DFT results

The reaction BH* → B* + H* (decomposition of an adsorbed fragment; the group's H moves to a surface Ge atom that is bonded to its site) bridging neighbouring atoms of two dimers in one row (Si and Si) on otherwise clean Si0.5Ge0.5(001)(2×1) of an unrelaxed epilayer lattice-locked to silicon, −2.0% biaxial strain (periodic surface cell, 2.36 nm²) was studied in HSE06-D3(BJ)//r2SCAN+rVV10 (remark: r2SCAN+rVV10 missed its lab check on barriers; one random arrangement of the alloy; the reference surface relaxed to a lower form; the surface rearranged as it relaxed), where its E_act equals 2.19 eV and its Ea,rev equals 1.42 eV.